DFT results

DFT (r2SCAN) predicts that Li5PtO4 (P-1) has a Pt spin moment magnitude (with SOC) of 0.33 Bohr magnetons.
DFT (r2SCAN) predicts that Y2Ni2Pt5Cu (P4/mbm) has a Ni spin moment magnitude (with SOC) of 0.46 Bohr magnetons and a net spin magnetisation including spin-orbit coupling of 1.27 μB per formula unit.